compound	case	method	remark	E − E(AbbA BcA) [meV per unit cell]	interlayer gap Δz between the interfacial atomic planes [Å]	change in electrostatic potential from the bottom vacuum to the top vacuum [mV]
bilayer of ZrSSe (Se-Zr-S from the bottom) on GaSe midway between AbbA BcA and AbbA CaB stacking	bottom-up stacking notation, uppercase anions, strained into a commensurate 1×1 cell	LDA	not checked against measurements	25.03	3.105	-44.7
parallel bilayer of MgBr2 on GaSe with its upper layer shifted 1/6 of the cell's long diagonal from AbbA AbC stacking	bottom-up site labels, anion sites upper case, layers lattice-matched by strain, AbbA BcA located at 1/3	r2SCAN+rVV10	not checked against measurements	34.85	3.680	58.2